Calculated properties

Task: estimate the DFT-PBEsol result for W3Co4Ag (P3m1) (with the lattice vectors of Ti3Co4Ag).
Answer: ⟨dNN⟩ 2.492 Å and mean bond length between the W site and its 12 nearest neighbours 2.709 Å

Q: What does DFT-HSE06 give for zircon-type LuVO4 (I4_1/amd) (biaxially strained by +3% in the (001) plane, cell otherwise fixed)?
A: The ⟨dNN⟩ is 1.818 Å, the shortest bond length from O to its first coordination sphere is 1.709 Å and the longest center-to-vertex distance in the O coordination polyhedron is 1.709 Å.

Q: What does DFT-PBEsol give for Fe3Ir2PdNi6 (Pmm2) (on the lattice of Fe3Co2PdNi6)?
A: The ⟨dNN⟩ is 2.459 Å and the mean bond length between the Ir site and its 12 nearest neighbours is 2.521 Å.

Task: estimate the DFT-r2SCAN result for Mo3Co2Ni (P-6m2) (with the lattice vectors of Mo3Ru2Ni).
Answer: ⟨dNN⟩ 2.672 Å and mean bond length between the Co site and its 12 nearest neighbours 2.716 Å

Task: estimate the DFT-r2SCAN result for Cu6GaSb (Pmm2) (+2.25% shear strain between [001] and [100]).
Answer: ⟨dNN⟩ 2.573 Å, shortest bond length from Sb to its first coordination sphere 2.673 Å and longest center-to-vertex distance in the Sb coordination polyhedron 2.750 Å

Task: estimate the DFT-r2SCAN result for Ca2RuCoSn4 (Amm2) (biaxially strained by +1.5% in the (001) plane, cell otherwise fixed).
Answer: ⟨dNN⟩ 2.773 Å, shortest bond length from Ru to its first coordination sphere 2.746 Å and longest center-to-vertex distance in the Ru coordination polyhedron 3.276 Å

Task: estimate the DFT-r2SCAN result for Ti2ZnGa (P4/mmm) (biaxially strained by +3.6% in the (001) plane, cell otherwise fixed).
Answer: ⟨dNN⟩ 2.822 Å, shortest bond length from Zn to its first coordination sphere 2.822 Å and longest center-to-vertex distance in the Zn coordination polyhedron 2.932 Å

Task: estimate the DFT-r2SCAN result for TiAgF6 (Fm-3m) (with the lattice vectors of HfAgF6).
Answer: ⟨dNN⟩ 1.946 Å and mean bond length between the Ti site and its 6 nearest neighbours 1.897 Å

Q: What does DFT-r2SCAN give for ScTe (P6_3/mmc) (biaxially strained by +1.5% in the (10-10) plane, cell otherwise fixed)?
A: The ⟨dNN⟩ is 2.944 Å, the shortest bond length from Te to its first coordination sphere is 2.925 Å and the longest center-to-vertex distance in the Te coordination polyhedron is 3.015 Å.

Task: estimate the DFT-r2SCAN result for Zr3AlSe (Cmcm) (with the lattice vectors of Zr3AlS).
Answer: ⟨dNN⟩ 2.596 Å and mean bond length between the Se site and its 6 nearest neighbours 2.575 Å

Task: estimate the DFT-PBEsol result for BeZnTe2 (P-4m2) (biaxially strained by +1.5% in the (001) plane, cell otherwise fixed).
Answer: ⟨dNN⟩ 2.522 Å, shortest bond length from Be to its first coordination sphere 2.487 Å and longest center-to-vertex distance in the Be coordination polyhedron 2.487 Å

Q: What does DFT-PBEsol give for Mg2MnSe3 (Imm2) (spins 120° spiral)?
A: The ⟨dNN⟩ is 2.525 Å.

Q: What does DFT-r2SCAN give for LaPtGa3 (I4mm) (with the lattice vectors of LaNiGa3)?
A: The ⟨dNN⟩ is 2.588 Å and the mean bond length between the Pt site and its 5 nearest neighbours is 2.455 Å.

Task: estimate the DFT-r2SCAN result for Pb3CdSe4 (P4/mmm) (-4.5% strain along the [110] axis, no transverse cell relaxation).
Answer: ⟨dNN⟩ 2.883 Å, shortest bond length from Cd to its first coordination sphere 2.832 Å and longest center-to-vertex distance in the Cd coordination polyhedron 3.051 Å

Task: estimate the HSE06+D3 result for alpha-N (Pa-3) (pressure: 2 GPa).
Answer: ⟨dNN⟩ 1.101 Å, shortest bond length from N to its first coordination sphere 1.101 Å and longest center-to-vertex distance in the N coordination polyhedron 1.101 Å

Q: What does DFT-PBEsol give for ordered Mg0.25Zn0.75Se0.25Te0.75 (P3m1) (with the lattice vectors of MgCd3SeTe3)?
A: The ⟨dNN⟩ is 2.706 Å and the mean bond length between the Zn site and its 4 nearest neighbours is 2.730 Å.